Calculated properties

1. cubic CoSi$_2$ in Fm$\bar{3}$m, fluorite-type structure, in compression along [111], other stresses relaxed: DFT (PBEsol) (remark: not checked against measurements; in r2SCAN an instability sets in before the peak) ideal compressive strength (first peak of the true stress) 57.8 GPa, engineering compressive strain at the peak stress 18 %
2. CH2CO adsorbed on Ru(0001): rev-vdW-DF2 (remark: this method missed its lab check on binding energies) harmonic free energy of adsorption at 10 Pa (200 °C) -0.74 eV, harmonic free energy of adsorption at 10 Pa (300 °C) -0.47 eV, harmonic free energy of adsorption at 10 Pa (400 °C) -0.20 eV
3. clean (111) surface of copper, reaction MoCl5 → MoCl4* + Cl* at a full inhibitor layer of acetic acid (bound by AcOH → C2H3O2* + ½ H2; 6.7 per nm²), 1.48 nm² cell: r2SCAN+rVV10 (remark: not checked against measurements; the adsorbed precursor is ionized, so this holds only at about one per cell; the inhibitors move aside, over an unknown barrier) activation barrier (from the adsorbed state) 1.17 eV
4. intermediate in the aqueous cleavage of the Si-O bond of SiF2-O in the ring SiF2O(SiH2O) (a cluster model of strained SiO2) by acid hydrolysis with H3O⁺, 3 further explicit waters, etchant at 1 mol/L, associative path; at this point: adduct: ωB97M-V/SMD//B3LYP-D4 Si-O Wiberg bond order (bond to the leaving group) 0.46, intrinsic atomic orbital charge on the central Si 1.99 e, intrinsic atomic orbital charge on the leaving O -0.97 e